First-principles data

formula & case & theory & remark & enthalpy change of the reaction at 298 K [kJ mol⁻¹] \\
\hline
gas-phase abstraction Ir(ethylcyclopentadienyl)(CO)2 + CH$_{3}$ → Ir(cyclo[C(CH$_{2}$CH$_{2}$)CHCHCHCH])(CO)$_{2}$ + CH$_{4}$ & - & PBE0-D3(BJ)//ωB97X-D3(BJ) & the same calculation in ωB97M-V missed its lab check on transition metals' reaction enthalpies & -16.8 \\
gas-phase oxidative addition TaHCp2 + N2H4 → TaH(NH2)2Cp2 & - & r2SCAN-D4//ωB97X-D3(BJ) & the same calculation in ωB97M-V missed its lab check on transition metals' reaction enthalpies; strong spin-orbit coupling is left out & -265.6 \\
the gas-phase ligand exchange GaF3 + SnCl4 → GaClF2 + SnCl3F & - & PBE0-D3(BJ)//ωB97X-D3(BJ) & not checked against measurements & -2.0 \\
the gas-phase ligand exchange GaH(CH3)2 + AlH3 → GaH2(CH3) + AlH2(CH3) & - & PW6B95-D3(BJ)//ωB97X-D3(BJ) & not checked against measurements & -12.0 \\
gas-phase reaction HfCl4 + SiH3OSiOSiH3 → Hf(SiCl(OSiH3)2)Cl3 & second reactant: a molecular model of a twofold Si, which is a silylene; surface modeled: silica & PBE0-D3(BJ)//ωB97X-D3(BJ) & not checked against measurements; the new group bends back onto the metal, which a surface may not allow & -60.5 \\
protonolysis reaction BBr$_{2}$F(g) + HF(g) → BBrF$_{2}$(g) + HBr(g) & - & PBE0-D3(BJ)//ωB97X-D3(BJ) & - & -71.5 \\
the gas-phase oxidative addition RhCl(CO)2 + GeH4 → RhH(GeH3)Cl(CO)2 & - & PW6B95-D3(BJ)//ωB97X-D3(BJ) & the same calculation in ωB97M-V missed its lab check on transition metals' reaction enthalpies & -69.2 \\
gas-phase ligand exchange Ni(Me-amd)2 + BH3 → NiH(Me-amd) + BH2N(C(CH3)(NCH3))(CH3) & Me-amd: N,N'-dimethylacetamidinate & PW6B95-D3(BJ)//ωB97X-D3(BJ) & not checked against measurements & -9.0 \\